DFT results

Task: estimate the PBEsol result for a (100)-oriented film of Ga2Rh2Y (thickness: approx. 8 Å, indexing: ordered cell, substitution: Al for outermost Ga).
Answer: work function 4.03 eV

Q: What does PBEsol give for the (11-20) surface of SrAgCu2 in R3m (6.4 Å film)?
A: The work function is 3.64 eV.